We ran HSE06 hybrid DFT on cubic perovskite BaOsO₃ (pressure: 4 GPa) and found that its DOS near EF (about ±0.2 eV) is 0.649 states/eV per atom.

We ran DFT-LDA on Ti₃Au₂NiGaAl₂ (space group Amm2) and found that its DOS near EF (about ±0.2 eV) is 0.821 states/eV per atom.

We ran r2SCAN meta-GGA on HfGa2 (space group Cmcm) and found that its DOS near EF (about ±0.2 eV) is 0.470 states/eV per atom.

When ordered Mo₀.₇₅W₀.₂₅N (space group P6̄m2) (ε_[112̄0] = +0.8%, uniaxial) is calculated with MGGAC, the DOS near EF (about ±0.2 eV) is 0.520 states/eV per atom.